| Formula | Symmetry | Theory | Result |
|---|---|---|---|
| Pd4Pt5 | No. 71 | hybrid DFT (HSE06) | calculated electronic band gap 0.00 eV |
| MgHfCu2 | No. 123 | DFT (r2SCAN) | Hf 5d electron count per atom (filled states) 3.4; occupied Hf 5d band center relative to the Fermi level -2.39 eV; Cu 3d electron count per atom (filled states) 9.7; occupied Cu 3d band center relative to the Fermi level -3.44 eV |
| LaHg2Cd | No. 225 | DFT (r2SCAN) | CIE L* 79; CIE a* 9; yellowness (b*) 8; CIELAB chroma 12 |
| Nb2O3F3 | No. 166 | DFT (r2SCAN) | dip position in the reflection spectrum 570 nm; reflectance at the dip 1 % |
| Mo9Se11 | No. 176 | DFT (r2SCAN) | Im ε_inter at ħω = 3 eV 10; Im ε_inter at ħω = 5 eV 10 |
| La2PtCu4Ga3 | No. 115 | DFT (r2SCAN) | Im ε_inter at ħω = 3 eV 7.9; Im ε_inter at ħω = 5 eV 7.0 |
| C26H28N4O10 | No. 2 | r²SCAN+rVV10 shifted to the HSE06 gap | real part of the refractive index at 589 nm with the electric field 53° off the a axis 1.60; real part of the refractive index at 589 nm with the electric field 42° off the a axis 1.94; n(589 nm) at 36° from the b axis 2.16 |
| CaRuSi2 | No. 11 | DFT (r2SCAN) | G 57.5 GPa; Young's modulus 148 GPa; Poisson's ratio 0.29; mass density 4.54 g/cm^3; bulk modulus −V(∂P/∂V) 116 GPa; universal anisotropy factor AU 0.32 |
| Be2Am2SiO7 | No. 113 | hybrid DFT (HSE06) | calculated minimum direct energy gap 3.29 eV |
| TiS2 (titanium(IV) sulfide) | No. 166 | r²SCAN+rVV10 shifted to the HSE06 gap | calculated onset–gap separation (E_onset − E_gap) 0.50 eV; direct optical absorption onset E_onset at 10 μm⁻¹ 1.23 eV; direct absorption coefficient at 589 nm 23 per μm; limiting efficiency of a 0.5-micrometre-thick solar cell based on the direct absorption spectrum 14.3 % |
| C6H6Au2N4Sn | C2/c | hybrid DFT (HSE06) | calculated electronic band gap 2.78 eV |
| Ta3PdAg | No. 107 | DFT (r2SCAN) | G 73.6 GPa; Young's modulus 196 GPa; Poisson's ratio 0.33; mass density 14.7 g/cm^3; bulk modulus −V(∂P/∂V) 191 GPa; universal anisotropy factor AU 0.73 |